Calculated properties

## Li$_{5}$Fe$_{3}$As$_{2}$O$_{10}$ [P1, no. 1]
r2SCAN+U results
maximum magnetic moment on an individual atom: 3.44 Bohr magnetons
J$_{s}$: 0.00 T
energy of the lowest non-ferromagnetic order relative to the ferromagnetic state: -20 meV per magnetic atom